| compound | case | functional | remark | ¹⁷O quadrupolar coupling constant C_Q [MHz] | asymmetry parameter of the nuclear quadrupole interaction |
|---|---|---|---|---|---|
| non-crystalline InGaZnO₄ | O atom (bonded to 1 Ga and 2 Zn; 2.54 Å from the defect) at interstitial H (charge -1; as H on metal; nearest metals Zn at 1.7 Å, Zn at 1.7 Å, Ga at 2.2 Å, In at 2.8 Å and In at 3.0 Å) | r²SCAN | such values missed their lab check; a learned potential made the glass; usually not the lowest form at this charge | 4.23 | 0.88 |